* CaZn$_5$ in #191: DFT (PBEsol) (remark: doubtful) density of states within about 0.4 eV of the Fermi level 0.340 states/eV per atom
* NaLaNi$_4$Si$_2$ in #187, neutral lanthanum self-interstitial, vs. pure elements, 32 atoms/cell: DFT (PBEsol) defect formation energy -2.0 eV
* AgAl in #187: SevenNet-l3i5 (machine-learned potential) energy of formation -0.1 eV per atom
* ordered Ga$_{0.8}$Al$_{0.2}$As in #160, neutral gallium vacancy defect (site 1 of 4), vs. pure elements, 30 atoms/cell: MACE-MPA-0 (machine-learned potential) defect formation energy 2.5 eV